DFT results

Formula & System & Method & Remark & Infrared intensity (per cell, field normal to the surface) [km/mol] \\
\hline
hydroxylated (101) face of α-cristobalite SiO$_2$ with 4.9 OH nm⁻² present as single silanols & band of the Hf-O stretch of OH bonded to Hf (mixed with the Hf-O stretch of O bonded to two Hf; skeletal bend at Hf bonded to five O; one mode per cell) at the reacting site after the step Hf-O-H* + HfCl4 → Hf-O-HfCl3* + HCl (earlier: HfCl4 binds at O-H and loses Cl as HCl, then H2O replaces the grafted group's Cl with OH, releasing HCl (three times)), A$_{cell}$ = 1.6 nm² & PBEsol & not checked against measurements; the product may have lower forms & 2.4 \\
Si(110) covered with hydrogen except at the reacting site & band of the Si-H stretch of SiH bonded to two Cl and Si (one mode per cell) at the reacting site after the step SiHCl3(g) → SiHCl2* + Cl* (at two bonded surface atoms (bare Si and bare Si)), A$_{cell}$ = 1.3 nm² & rev-vdW-DF2 & not checked against measurements; the product may have lower forms & 0.0 \\
bare (0001) surface of β-Si$_3$N$_4$ & band of the N-C stretch of CH2 bonded to C and N (mixed with the N-C stretch of CH3 bonded to N; skeletal bend at Si bonded to four N; the highest in wavenumber of 3 such; one mode per cell) at the reacting site after the step Hf(NEtMe)4 → Hf(NEtMe)3* + NEtMe*, A$_{cell}$ = 1.5 nm² & PBEsol & not checked against measurements; the product may have lower forms & 0.8 \\
dimerized Ge(100) slab (2×1 reconstruction, one terminal H per dimer atom) & band of the rock of CH3 bonded to C (mixed with the rock of CH2 bonded to C and N; the 3rd highest in wavenumber of 4 such; one mode per cell) at the reacting site after the step Ge-H* + Hf(NEtMe)4 → Ge-Hf(NEtMe)3* + HNEtMe, A$_{cell}$ = 1.3 nm² & rev-vdW-DF2 & not checked against measurements; the product may have lower forms & 0.5 \\